First-principles data

Task: estimate the DFT (r2SCAN) result for monoclinic Sc2Sr3BaO6 [C2] (remark: doubtful: it includes the strain energy of another functional's geometry).
Answer: heat of formation -2.91 eV per atom

Q: What does DFT (r2SCAN) give for Sr2GaP2O8F2 [P21/c] (+1.5% biaxial strain in the (001) plane, other dimensions held)?
A: The lowest optical phonon frequency at Γ (imaginary shown as negative) is 57.95 cm-1.

Task: estimate the hybrid DFT (HSE06) result for monoclinic Hg3MgSe4 [Pc] (remark: doubtful: it includes the strain energy of another functional's geometry).
Answer: energy per atom referenced to the I-42m atomic arrangement -0.009 meV atom⁻¹

Q: What does hybrid DFT (HSE06) give for a two-dimensional crystal of MgSnSSe (ε_biax = +1.5% in plane)?
A: The calculated electronic band gap is 2.03 eV.

Task: estimate the HSE06+D3 result for monoclinic As4Te5 [P2_1/m] (at 2 GPa).
Answer: longest As–neighbour distance in the first coordination sphere 2.638 Å and relative change in volume ΔV/V_0 -10.85 %

Q: What does DFT (r2SCAN) give for orthorhombic FeSr2O3H [Immm]?
A: The aggregate compressional wave velocity V_P is 5.984 km s⁻¹, the shear sound speed (polycrystalline) is 3.372 km s⁻¹ and the θ_D from elastic constants is 476.7 K.

Task: estimate the M11-L result for tetragonal Ag2PtY3 [P4/mmm].
Answer: electronic density of states near the Fermi level (within about 0.2 eV) 0.778 states/eV per atom

Q: What does DFT (PBEsol) give for Ti4GaSn [P-6m2] (+1% biaxial strain in the (0001) plane, other dimensions held)?
A: The calculated electronic band gap is 0.00 eV.